Calculated properties

Compound; Functional; Remark; Result
SiO2-Ta2O5-Y2O3 glass (molar ratio 68.4:20.4:11.2); a learned potential; -; "mass density 4.356 g/cm³; number density (ρN) 67.742 atoms/nm³; average cation coordination number 4.862"
HfO2-Y2O3 glass (molar ratio 96.9:3.1); r2SCAN+rVV10; a learned potential made the glass; mass density 9.23 g/cm³
SiO2-MgO glass (molar ratio 52:48); a learned potential; -; "mass density 2.589 g/cm³; number density (ρN) 77.675 atoms/nm³; average cation coordination number 4.358"
amorphous Si59Al21Ta20 oxide; a learned potential; -; "mass density 3.279 g/cm³; number density (ρN) 65.499 atoms/nm³; average cation coordination number 4.225"
W50Zr50 glass; r²SCAN; a learned potential made the glass; mass density 11.6 g/cm³
Te75Ge17Sb8 glass; r2SCAN+rVV10; a learned potential made the glass; "mass density 5.619 g/cm³; modulus of elasticity in tension 20.540 GPa; average atomic coordination 2.533; bond length (mean) 2.762 angstrom; formation energy E_f 0.060 eV per atom"
Ta2O5-SiO2-Nb2O5 glass (molar ratio 39.1:49.6:11.3); r2SCAN+rVV10; a learned potential made the glass; mass density 5.27 g/cm³
amorphous Zn46In26Si15Ga13 oxide; r2SCAN+rVV10; a learned potential made the glass; mass density 5.42 g/cm³
Nb2O5-TiO2-HfO2 glass (molar ratio 24.2:42.2:33.5); r2SCAN+rVV10; a learned potential made the glass; "mass density 5.479 g/cm³; modulus of elasticity in tension 100.955 GPa; average cation coordination number 5.768; bond length (mean) 1.998 angstrom; formation energy E_f -3.212 eV per atom"
amorphous Ge25Si22Se53; r2SCAN+rVV10; a learned potential made the glass; "mass density 4.009 g/cm³; modulus of elasticity in tension 26.435 GPa; average atomic coordination 2.910; bond length (mean) 2.397 angstrom; formation energy E_f -0.220 eV per atom"
HfO2-SiO2-Al2O3 glass (molar ratio 56.8:37.9:5.3); r2SCAN+rVV10; a learned potential made the glass; "mass density 6.234 g/cm³; modulus of elasticity in tension 114.722 GPa; average cation coordination number 5.202; bond length (mean) 1.939 angstrom; formation energy E_f -3.364 eV per atom"
amorphous Si65Al21B14 oxide; r2SCAN+rVV10; "a learned potential made the glass; the cells have voids"; mass density 2.28 g/cm³